First-principles data

MoAl2Sr3O9 [P-3m1], at T = 300 K; r2SCAN meta-GGA; 50% thermal conductivity accumulation frequency at 100 nm grain size 148 cm⁻¹; 90% thermal conductivity accumulation frequency at 100 nm grain size 375 cm⁻¹